DFT results

We ran r²SCAN on orthorhombic HfNbP (Pnma) and found that its nearest-neighbour bond length d(Nb–P) is 2.53 Å and its nearest-neighbour bond length d(Hf–P) is 2.69 Å. When orthorhombic dimanganese nitride (Cmcm) is calculated with r²SCAN, the nearest-neighbour bond length d(Mn–N) is 1.96 Å. We ran r²SCAN+U+rVV10 on monoclinic CrIrBr6 (C2) and found that its nearest-neighbour bond length d(Ir–Br) is 2.49 Å and its nearest-neighbour bond length d(Cr–Br) is 2.51 Å. When rhombohedral BaTi4(PO4)6 (R-3) is calculated with r²SCAN, the nearest-neighbour bond length d(P–O) is 1.53 Å, the nearest-neighbour bond length d(Ti–O) is 1.88 Å and the nearest-neighbour bond length d(Ba–O) is 2.70 Å. We ran r²SCAN+U on trirutile CrTa2O6 (P4_2/mnm) and found that its nearest-neighbour bond length d(Ta–O) is 2.00 Å and its nearest-neighbour bond length d(Cr–O) is 2.04 Å. When hexagonal CaMg2(SO4)3 (P6_3/m) is calculated with r²SCAN, the nearest-neighbour bond length d(S–O) is 1.47 Å, the nearest-neighbour bond length d(Mg–O) is 2.02 Å and the nearest-neighbour bond length d(Ca–O) is 2.40 Å. We ran r²SCAN+U+rVV10 on monoclinic CoW2Cl10 (Cc) and found that its nearest-neighbour bond length d(W–Cl) is 2.27 Å and its nearest-neighbour bond length d(Co–Cl) is 2.37 Å. We ran r²SCAN on hexagonal Zr4AlC3 (P6_3/mmc) and found that its nearest-neighbour bond length d(Zr–C) is 2.25 Å and its nearest-neighbour bond length d(Zr–Al) is 3.06 Å.